Calculated properties

DFT-PBEsol predicts that HfZrN2 [P4/mmm] (+1.6% biaxial strain in the (001) plane, other dimensions held) has a DOS within ~0.2 eV of E_F of 0.319 states/eV per atom, a ⟨v_F⟩ of 9.869 10⁵ m/s, a strain energy per atom of 11.97 meV/atom and an average in-plane stress (tensile positive) of 10.22 GPa.
DFT (LDA) gives Sn2GeSi2 [Imm2] (-1.2% uniaxial strain parallel to [100]) a DOS within ~0.2 eV of E_F of 0.055 states/eV per atom, a strain energy per atom of 1.252 meV/atom and a stress along the uniaxial loading direction (positive for tension) of -1.281 GPa.
r2SCAN+D4 gives AgSbS2 [Pmmm] a DOS within ~0.2 eV of E_F of 0.514 states/eV per atom and a ⟨v_F⟩ of 5.498 10⁵ m/s.
DFT (LDA) predicts that Ge2C [P-3m1] has a DOS within ~0.2 eV of E_F of 0.251 states/eV per atom.
DFT-PBE gives FeCoNi2B4 [Pmm2] a DOS within ~0.2 eV of E_F of 0.450 states/eV per atom, a DOS spin polarization near E_F of 3.05 % and a maximum atom-resolved spin moment of 1.225 μB.
DFT-r2SCAN predicts that NiSi [Pmmn] has a DOS within ~0.2 eV of E_F of 0.275 states/eV per atom and a ⟨v_F⟩ of 6.141 10⁵ m/s.
DFT-PBEsol predicts that FeMo3N4 [P2/m] has a DOS within ~0.2 eV of E_F of 0.598 states/eV per atom, a DOS spin polarization near E_F of 2.26 % and a maximum atom-resolved spin moment of 2.582 μB.
DFT-PBEsol predicts that CoPtNi [P3m1] has a DOS within ~0.2 eV of E_F of 1.171 states/eV per atom, a ⟨v_F⟩ of 3.270 10⁵ m/s, a DOS spin polarization near E_F of -69.99 %, a maximum atom-resolved spin moment of 1.805 μB, a direction-averaged ω_p of 6.658 eV and a Drude plasma frequency for light polarized in the basal plane of 7.191 eV.
DFT-PBEsol predicts that PdPtSi2 [P21/m] (-0.5% uniaxial strain along [010]) (remark: doubtful: the k-mesh, or the interpolation on it, may be too coarse) has a DOS within ~0.2 eV of E_F of 0.239 states/eV per atom.
PBE+SOC predicts that fluorite-type SnO2 (remark: doubtful) has a DOS within ~0.2 eV of E_F of 0.013 states/eV per atom.
DFT-PBEsol gives WCrS6 [P4/mmm] (remark: doubtful: the run may have ended in a false, metastable or unconverged electronic or spin state) a DOS within ~0.2 eV of E_F of 0.915 states/eV per atom and a maximum atom-resolved spin moment of 0.001 μB.
revPBE gives NbSi [Cmmm] a DOS within ~0.2 eV of E_F of 0.529 states/eV per atom and a ⟨v_F⟩ of 6.998 10⁵ m/s.
DFT-r2SCAN gives Zr3HfN4 [Cmmm] ([100], [001] shear strain component = +2.25%) a DOS within ~0.2 eV of E_F of 0.325 states/eV per atom, a strain energy per atom of 4.300 meV/atom and a stress in shear of 5.125 GPa.
r2SCAN+rVV10 gives TaNbC2 [Pmm2] (on the lattice of TaNbN2) a DOS within ~0.2 eV of E_F of 0.709 states/eV per atom and a ⟨v_F⟩ of 4.005 10⁵ m/s.
DFT-PBEsol predicts that a two-dimensional crystal of W3NbSe8 (keeping the NbW3S8 lattice) has a DOS within ~0.2 eV of E_F of 0.432 states/eV per atom.
optB88-vdW predicts that MoW6Ta [R-3m] has a DOS within ~0.2 eV of E_F of 0.407 states/eV per atom.